crystal & space group & system & method & remark & work function [eV] \\
\hline
(0001)-oriented Pd$_2$Cu$_7$ surface & #162 & d$_{slab}$ = 12.5 Å & r²SCAN & - & 4.8 \\
(010)-oriented NbMo$_4$ surface & #69 & d$_{slab}$ = 6.7 Å & HISS & - & 4.8 \\
(100)-oriented MoPd$_3$ surface & #139 & d$_{slab}$ = 7.7 Å & r²SCAN & - & 4.9 \\
(10-11)-oriented manganese monogermanide surface & #191 & d$_{slab}$ = 10.8 Å & PBEsol & - & 4.7 \\
CrAl$_3$ & - & (0001) thin film, roughly 9 Å in thickness, outermost Al sites occupied by Ga & r²SCAN & doubtful & 4.4 \\
YNiGe2 & Cmcm & (100) surface, 10.1 Å film & SOGGA & - & 4.0 \\
(110)-oriented Zr$_5$MoRh$_4$ surface & #123 & d$_{slab}$ = 9.3 Å & LDA & - & 4.2 \\
(110)-oriented ScZr$_4$Co$_5$ surface & #123 & d$_{slab}$ = 8.9 Å & r²SCAN & - & 3.9 \\
HfTiTe$_4$ & #10 & ultrathin sheet, 1-layer slab & TASK & - & 4.7 \\
(10-11)-oriented YbHg$_2$ surface & #191 & d$_{slab}$ = 10.6 Å & PBEsol & - & 3.5 \\
(001)-oriented MgAuAg$_3$ surface & #63 & d$_{slab}$ = 8.1 Å & MS-PBEl & - & 4.1 \\
(11-20)-oriented V$_3$CrAl$_2$C$_2$ surface & #156 & d$_{slab}$ = 4.3 Å & HSE06 & - & 4.1 \\
Pt$_2$SnBi & - & (001) thin film, t$_{film}$ ≈ 15 Å, surface ∥ parent {10-10}_hex, Sb replacing the outermost Bi & r²SCAN & - & 4.8 \\
Ca3PdIn3Sn2 & P-62m & (10-10) surface, 19.6 Å film & HSE03 & - & 3.5 \\
(001)-oriented ScNbB$_3$ surface & #63 & d$_{slab}$ = 9.3 Å & HSE06 & - & 3.8 \\
CuZn2Al & - & (100) film, about 9 Å thick (on the ordered crystal's own axes), with Au for the outermost Al & HSE06 & - & 4.7 \\